DFT results

According to a mean-field microkinetic model on r2SCAN+rVV10//rev-vdW-DF2 (worse than guessing on published processes), an AB-type thermal ALD process for Rh on Rh(111) (A = Rh(C2H4)2(acac), B = HCHO) (doses: 10 Pa for 2 s then 100 Pa for 10 s, with 5 s purges, acac: acetylacetonate) (remark: this model missed its lab check; the model has no sink for the precursor's carbon, so any that stays limits growth; the slab's lower magnetic state isn't used; self-limited growth, with solid C favoured) has a net Rh growth per cycle (300 °C) of 1.2 atoms/nm² and a net Rh growth per cycle (400 °C) of 2.8 atoms/nm². At the a mean-field microkinetic model on optB88-vdW//rev-vdW-DF2 (worse than guessing on published processes) level, thermal ALD of RhSi on Si-terminated MnP-type RhSi(011) (axes b < a < c) from Rh(acac)3, then SiH2I2 (doses: 10 Pa for 2 s then 100 Pa for 10 s, with 5 s purges, acac: acetylacetonate) (remark: this model missed its lab check; growth from the precursor alone may be false; the model has no sink for the precursor's carbon, so any that stays limits growth; some by-products' volatility is assumed; no growth of RhSi, with solid C favoured; that may be false, as this functional puts deposition too far uphill) shows a net Rh growth per cycle (200 °C) of 0.00 atoms/nm² and a net Si growth per cycle (200 °C) of 0.00 atoms/nm².